compound; symmetry; case; theory; remark; result
reaction of NH₃ with MoO₂(OH)–OMoO₂OH (model compound for MoO₃) that cleaves the Mo–O linkage in aqueous solution; -; plus 3 explicit H2O, etchant conc. 1 M, route beginning with attachment of the incoming group to the metal; LC-ωPBE-D3(BJ)/SMD//B3LYP-D4; "this method missed its lab check; B3LYP-D4 and ωB97M-V disagree, so the saddle may be misplaced; the metal has fewer neighbors than in many solids, so may react far more easily than its film; the metal may hold too few waters; ωB97M-V's barriers on metals are below measured ones; forms with a further bridge, which can be much lower, were left out"; log10 of the Eyring rate per bond in s⁻¹ (25 °C, 1 mol/L of etchant) 1.0
a-In–Ga–Zn–O with cation ratio In:Ga:Zn = 1:2:1; -; "In atom (bonded to 6 O; 2.70 Å from the defect) at interstitial H (charge -1; as a hydroxyl; nearest metals Zn at 2.3 Å, Ga at 2.6 Å, In at 2.7 Å, In at 2.7 Å and In at 2.8 Å)"; HSE06 on r2SCAN geometries; "such values missed their lab check, which had only other elements; a learned potential made the glass; metals trap two of the electrons, and in HSE06 such forms are almost never as stable as charge +1; includes a lasting rearrangement of the glass"; quadrupole coupling C_Q of ¹¹⁵In 232 MHz
C_O with added F near the a-SiO₂/a-InGaZnO₄ interface; -; within non-crystalline InGaZnO₄, 5.4 Å from interface no. 1; HISS; "one site in one model; a metastable level in HSE06; includes a wider rearrangement of the stack; an unsure charge correction; the same calculation in HSE06 missed its lab check"; transition level above valence band of amorphous InGaZnO4 (+4/+3) 1.13 eV
monoclinic zirconia; P2₁/c; (Sc_Zr–N_O) defect complex, charge -1, spin 1/2, on the O site with 4 Zr at a mean 2.21 Å, about C1 symmetry, nucleus: O with 2 Zr at 2.05 to 2.13 Å and 1 Sc at 2.07 Å, 2.64 Å from the atom with the most spin; DD-PBE0 on HSE06 geometries; this charge is never the stable one; "isotropic ¹⁷O hyperfine coupling a -13.6 MHz; axial ¹⁷O hyperfine coupling b (A∥ = a + 2b) -7.35 MHz; quadrupole coupling eQVzz/h of ¹⁷O 0.90 MHz; net spin on the atom (in its Voronoi cell) 0.042 electrons"
bare 4H-SiC(11-20); -; "O atom (in C2H5O; bonded to C, and to Si of the surface) of reacted EtOH (split into C2H5O (on Si) and H (on C)), coverage 0.93 per nm²"; r2SCAN on r2SCAN+rVV10 geometries; other products may be lower; "Bader charge of O (ground state) -1.40 e; Bader charge of O (with the core hole, counting its charge) -0.81 e; adsorbate's gain of Bader electrons with the core hole (which overstates the charge transfer) 0.20"
dissociation of adsorbed SiH(CH₃)₃ to adsorbed Si(CH₃)₃ and H on Ru(0001) with 2.5 preadsorbed acetylacetonate ligands per nm²; -; 1.59 nm² cell, acac: acetylacetonate; harmonic transition-state theory on rev-vdW-DF2; "this method missed its lab check on clean surfaces' barriers; the barrier may be far too high, as the top wasn't joined to the reactant; any barrier to entering the layer is left out; no saddle, as the path falls straight to the products; may be too fast, as any rise to the separated fragments isn't counted"; log10 of the reaction probability per collision from the gas (300 °C, if the layer doesn't block it) -4.5
HNMe2 adsorbed on fluorinated hexagonal La2O3(0001), with 15.0 F per nm²; -; not dissociated, surface concentration 0.83E14 cm-2; rev-vdW-DF2//r2SCAN+rVV10; "not checked against measurements; one of several forms of this termination; the surface is metastable, as it has a lower form"; adsorption energy (negative if bound) -1.05 eV
HF + Si(NH₂)₃(OSi(OH)₃) → Si(OH)(NH₂)₃ + SiF(OH)₃ (in water); -; pure water as a continuum only, non-dissociated solutes at 1 mol/L; r2SCAN-D4/SMD//B3LYP-D4; "checked against only a few measurements; the continuum hydrates HF too weakly"; Gibbs energy of reaction at 25 °C -28.6 kJ/mol
zinc-blende SiGe; F4̄3m; Hg_Si center, an ordered alloy, charge 0, spin 1, about C3v symmetry, nucleus: Ge with 4 Si at 2.40 to 2.41 Å, 3.83 Å from the atom with the most spin, mean of 6 alike; hybrid DFT (HSE06); "the ground state is unsure; the isotropic part lacks core polarization"; "isotropic ⁷³Ge hyperfine coupling a -3.04 MHz; axial ⁷³Ge hyperfine coupling b (A∥ = a + 2b) -1.09 MHz"
the reaction Ta(NH2)Cp(CO)2* → TaCp(CO)2* + NH2* on N-terminated ε-TaN(10-11); -; -; harmonic transition-state theory on r2SCAN+rVV10//rev-vdW-DF2; "the same calculation in rev-vdW-DF2 missed its lab check on barriers; further bonds break past the saddle"; "log10 of the forward rate constant in s⁻¹ (200 °C) 7.8; log10 of the forward rate constant in s⁻¹ (300 °C) 8.7; log10 of the forward rate constant in s⁻¹ (400 °C) 9.4"
luzonite-type Ga₃AlAs₄; -; Oᵢ center, alloy with ordered site occupancies; hybrid DFT (HSE06); "a lower state may be missing; a charge may not be stable; this method missed its lab check"; "transition level above valence band (0/-2) 1.44 eV; transition level below conduction band (0/-2) 0.23 eV"
fluorinated wurtzite ZnO(10-10), with 11.9 F per nm²; -; O atom (bonded to C, and to 2 Zn of the surface) of intact adsorbed acetic acid, coverage 0.75 per nm²; r2SCAN+rVV10; the surface is metastable, as it has a lower form; "bond length O-C 1.27 Å; shortest bond length O-Zn (to the surface) 2.12 Å; longest bond length O-Zn (to the surface) 2.18 Å; height above the adsorbate-free surface's top heavy atom -0.7 Å"